## perovskite-phase SrTiO₃ with Hf occupying 1 of the Ti sites in 4 formula units, fully strained (001) epi film on LaNiO₃, SG P4, pc axes a ≤ b
DFT (LDA) results
remark: the same calculation in r2SCAN+rVV10 missed its lab check; for one orientation of the dopants; the cell is polar, so this may be a frozen ferroelectric's response; r2SCAN+rVV10 missed a lab check of how strain shifts anatase's soft mode; omits the quantum motion that keeps real SrTiO3 non-polar
soft phonon frequency for polarization along a: 208 cm⁻¹
soft TO mode frequency for E ∥ b: 208 cm⁻¹
c-axis soft-mode frequency: 131 cm⁻¹
soft-mode fraction of the ionic dielectric constant along a: 0.60
soft-mode fraction of the ionic dielectric constant along b: 0.60
relative contribution of the soft mode to the lattice dielectric constant along c: 0.27

## rutile TiO₂ supercell (8 formula units) containing 1 oxygen vacancy and 1 Mg substituting for Ti, film orientation: (101), in-plane lattice: clamped to IrO₂, space group: P1, configuration: lowest in energy found, axes: ideal rutile cell
DFT (PBEsol) results
remark: the same calculation in r2SCAN+rVV10 missed its lab check; for one orientation of the dopants; the cell is polar, so this may be a frozen ferroelectric's response; r2SCAN+rVV10 missed a lab check of how strain shifts anatase's soft mode; undoped rutile TiO2 comes out much too soft
soft phonon frequency for polarization along a: 43 cm⁻¹
soft TO mode frequency for E ∥ b: 43 cm⁻¹
c-axis soft-mode frequency: 93 cm⁻¹
soft-mode fraction of the ionic dielectric constant along a: 0.14
soft-mode fraction of the ionic dielectric constant along b: 0.15
relative contribution of the soft mode to the lattice dielectric constant along c: 0.21

## anatase-phase TiO₂ with 1 Ti replaced by Sb and 1 O replaced by N in a cell of 8 formula units, minimum-energy configuration among those tried, stress σ = 0, SG Cm, ideal anatase axes a ≤ b
DFT (PBEsol) results
remark: the same calculation in r2SCAN+rVV10 missed its lab check
soft phonon frequency for polarization along a: 147 cm⁻¹
soft TO mode frequency for E ∥ b: 241 cm⁻¹
c-axis soft-mode frequency: 308 cm⁻¹
soft-mode fraction of the ionic dielectric constant along a: 0.11
soft-mode fraction of the ionic dielectric constant along b: 0.10
relative contribution of the soft mode to the lattice dielectric constant along c: 0.27

## LaAlO₃ (perovskite), pseudomorphic (001) layer, equibiaxial strain -2%, crystal symmetry I4/mcm, pseudocubic axis convention a ≤ b
DFT (LDA) results
remark: the same calculation in r2SCAN+rVV10 missed its lab check; r2SCAN+rVV10 missed a lab check of how strain shifts anatase's soft mode
soft phonon frequency for polarization along a: 199 cm⁻¹
soft TO mode frequency for E ∥ b: 199 cm⁻¹
c-axis soft-mode frequency: 199 cm⁻¹
soft-mode fraction of the ionic dielectric constant along a: 0.75
soft-mode fraction of the ionic dielectric constant along b: 0.75
relative contribution of the soft mode to the lattice dielectric constant along c: 0.76

## (Ga, Ta) co-doped rutile TiO₂ with 3 Ga and 3 Ta on Ti sites in 8 formula units, single Imm2 quasirandom structure, fully optimized at zero pressure, rutile prototype axes, a ≤ b
DFT (LDA) results
remark: the same calculation in r2SCAN+rVV10 missed its lab check; undoped rutile TiO2 comes out much too soft
soft phonon frequency for polarization along a: 65 cm⁻¹
soft TO mode frequency for E ∥ b: 65 cm⁻¹
c-axis soft-mode frequency: 295 cm⁻¹
soft-mode fraction of the ionic dielectric constant along a: 0.14
soft-mode fraction of the ionic dielectric constant along b: 0.14
relative contribution of the soft mode to the lattice dielectric constant along c: 0.82

## TiO₂ (rutile), (001) epi film at 50% of full lattice-matching strain to SnO₂, sp. gr. I4̄, ideal rutile coordinates with a ≤ b
DFT (LDA) results
remark: the same calculation in r2SCAN+rVV10 missed its lab check; its symmetry isn't settled; r2SCAN+rVV10 missed a lab check of how strain shifts anatase's soft mode; undoped rutile TiO2 comes out much too soft
soft phonon frequency for polarization along a: 107 cm⁻¹
soft TO mode frequency for E ∥ b: 107 cm⁻¹
c-axis soft-mode frequency: 108 cm⁻¹
soft-mode fraction of the ionic dielectric constant along a: 0.30
soft-mode fraction of the ionic dielectric constant along b: 0.30
relative contribution of the soft mode to the lattice dielectric constant along c: 0.99

## TiO₂ (anatase, 8 f.u. cell, 1 Sn in place of Ti), (101) film at -2% biaxial strain, space group Cm, the ideal anatase cell's axes
r2SCAN+rVV10 results
remark: this method missed its lab check; r2SCAN+rVV10 missed a lab check of how strain shifts anatase's soft mode
soft phonon frequency for polarization along a: 116 cm⁻¹
soft TO mode frequency for E ∥ b: 156 cm⁻¹
c-axis soft-mode frequency: 316 cm⁻¹
soft-mode fraction of the ionic dielectric constant along a: 0.11
soft-mode fraction of the ionic dielectric constant along b: 0.11
relative contribution of the soft mode to the lattice dielectric constant along c: 0.31

## rutile TiO₂ supercell (8 formula units) containing 1 oxygen vacancy and 2 Al substituting for Ti, most stable configuration found, (110)-oriented film at 50% of the strain needed to lattice-match SnO₂, Cm symmetry, axes of the ideal rutile cell (a ≤ b)
DFT (LDA) results
remark: the same calculation in r2SCAN+rVV10 missed its lab check; functionals disagree on whether it's polar; the cell is polar, so this may be a frozen ferroelectric's response; r2SCAN+rVV10 missed a lab check of how strain shifts anatase's soft mode; undoped rutile TiO2 comes out much too soft
soft phonon frequency for polarization along a: 40 cm⁻¹
soft TO mode frequency for E ∥ b: 40 cm⁻¹
c-axis soft-mode frequency: 188 cm⁻¹
soft-mode fraction of the ionic dielectric constant along a: 0.37
soft-mode fraction of the ionic dielectric constant along b: 0.37
relative contribution of the soft mode to the lattice dielectric constant along c: 0.27